GeSe2 (P-3m1)
functional: rev-vdW-DF2
average DOS within approximately ±0.4 eV of the Fermi level: 0.339 states/eV per atom

WMo2ReS8 (Pmm2), P at the S position (next to 1 Mo and 2 W), 12.5% P
functional: PBE+D3(BJ)
average DOS within approximately ±0.4 eV of the Fermi level: 0.351 states/eV per atom

TiAg3 (Pm-3m), Hf substituting for Ti, 25% Hf
functional: DFT-r2SCAN
average DOS within approximately ±0.4 eV of the Fermi level: 0.793 states/eV per atom
spin polarization P close to the Fermi level: 22.08 %
total spin moment per cell: 6.344 μ_B
largest atomic spin magnetic moment: 1.533 μ_B

ZnSiSb2 (P3m1), Ga at the Si position, 11.1% Ga
functional: DFT-PBE
average DOS within approximately ±0.4 eV of the Fermi level: 0.255 states/eV per atom

MoW2N3 (R32)
functional: DFT-r2SCAN
average DOS within approximately ±0.4 eV of the Fermi level: 0.523 states/eV per atom

ThOs2Si2 (I4/mmm), Ru at the Os position, 1 in 10
functional: r2SCAN+rVV10
average DOS within approximately ±0.4 eV of the Fermi level: 0.446 states/eV per atom

Mo3ReS4Se4 (Pm)
functional: r2SCAN+rVV10
average DOS within approximately ±0.4 eV of the Fermi level: 0.231 states/eV per atom

Ca2Y2CAs2 (P-6m2), Se substituting for As, 25% Se
functional: DFT (LDA)
remark: doubtful
average DOS within approximately ±0.4 eV of the Fermi level: 0.353 states/eV per atom

Ta2F (Fmmm)
functional: DFT-PBEsol
average DOS within approximately ±0.4 eV of the Fermi level: 0.663 states/eV per atom

MoNbTe4 (P-6m2), neutral Nb vacancy, 24-atom cell
functional: rev-vdW-DF2
average DOS within approximately ±0.4 eV of the Fermi level: 0.352 states/eV per atom

TiNbAlC (P-6m2), N at the C position, 12.5% N
functional: LAK
average DOS within approximately ±0.4 eV of the Fermi level: 0.331 states/eV per atom

MoPt2-type VNi2, neutral vacancy on the vanadium sublattice, 27-atom cell
functional: DFT-r2SCAN
average DOS within approximately ±0.4 eV of the Fermi level: 0.916 states/eV per atom

Hf2CN (P-1), Ta at the Hf position (next to 2 C and 4 N), 1 in 16
functional: DFT-r2SCAN
average DOS within approximately ±0.4 eV of the Fermi level: 0.222 states/eV per atom

face-centered cubic Mg, Sn substitutional, 1 in 27
functional: DFT-PBEsol
remark: doubtful: the k-mesh, or the interpolation on it, may be too coarse
average DOS within approximately ±0.4 eV of the Fermi level: 0.411 states/eV per atom

ZrWCB (R3m), neutral antisite W on the Zr sublattice, 28-atom cell
functional: DFT-PBE
average DOS within approximately ±0.4 eV of the Fermi level: 0.352 states/eV per atom

Ta2V3Si (P63/mmc)
functional: DFT-PBE
average DOS within approximately ±0.4 eV of the Fermi level: 1.046 states/eV per atom

PdNi2 (P-3m1), neutral Pd-on-Ni antisite, 27-atom cell
functional: DFT-PBE
average DOS within approximately ±0.4 eV of the Fermi level: 1.469 states/eV per atom
spin polarization P close to the Fermi level: -65.27 %
total spin moment per cell: 15.21 μ_B
largest atomic spin magnetic moment: 0.784 μ_B

PtInAl (I-4m2), Ag at the Pt position, under +3.6% of biaxial strain in the (001) plane, 25% Ag
functional: SCAN
average DOS within approximately ±0.4 eV of the Fermi level: 0.350 states/eV per atom

ε-Hf3N2, neutral C interstitial, 35-atom cell
functional: DFT-r2SCAN
average DOS within approximately ±0.4 eV of the Fermi level: 0.280 states/eV per atom

MoTaS4 (P-6m2)
functional: PBE+rVV10L
average DOS within approximately ±0.4 eV of the Fermi level: 0.331 states/eV per atom

TaWMoS6 (Cm)
functional: DFT-r2SCAN
average DOS within approximately ±0.4 eV of the Fermi level: 0.263 states/eV per atom

Pt2CoNiGa3Al3 (Pm)
functional: DFT-PBE
average DOS within approximately ±0.4 eV of the Fermi level: 0.344 states/eV per atom
mixing energy relative to Pt2Ni2Ga3Al3 and Pt2Co2Ga3Al3 in the Pm structure: -4.807 meV/atom

MoN (P6_3/mmc), neutral vacancy on the N sublattice, 32-atom cell
functional: DFT-PBEsol
average DOS within approximately ±0.4 eV of the Fermi level: 0.427 states/eV per atom

MoSiAs (P4/nmm)
functional: DFT-PBE
average DOS within approximately ±0.4 eV of the Fermi level: 0.567 states/eV per atom